Formula; Symmetry; Theory; Remark; Mass per unit volume [g cm⁻³]; experiment
C₉H₁₃N₃OSSn; P2₁; r2SCAN+rVV10; -; 1.78; -
Ra2LaNbO6; C2/m; r2SCAN; -; 7.73; -
magnesium tungstate; I4₁/amd; r2SCAN; -; 5.94; MgWO4 (P2/c): density 6.89 g/cm³
Mg(ClO₄)₂·2H₂O; C2/m; r2SCAN+rVV10; -; 2.37; -
Ag₄InF₈; R3̄m; r2SCAN; elastically unstable; 5.19; -
ScPt₂Sn; Fm3̄m; r2SCAN; elastically unstable; 13; -
4H-niobium diselenide; P6̄m2; r2SCAN+rVV10; -; 6.24; density 6.28 g/cm³ (layered hexagonal)
LaPdGaGe₂; I4̄m2; r2SCAN; -; 7.68; -
Fe₂Al; I4₁/amd; r2SCAN; elastically unstable; 6.16; -
Ni2In-type Cu₂In; -; r2SCAN; -; 9.00; -
Ca₃In₂Sn; Cmmm; r2SCAN; -; 4.58; -
YMgCo₄; F4̄3m; r2SCAN; -; 6.70; -